Computed values

With LAK on r²SCAN geometries, we obtain for an O atom (bonded to 2 Ga and 2 Zn; 2.71 Å from the defect) at interstitial H (charge -1; as H on metal; nearest metals Zn at 1.6 Å, Zn at 2.6 Å, Ga at 2.7 Å, Zn at 3.1 Å and In at 3.1 Å) in amorphous InGaZnO4 of low density (5.24 g/cm³) (remark: such values missed their lab check; a learned potential made the glass; usually not the lowest form at this charge) a C_Q(¹⁷O) of 2.89 MHz.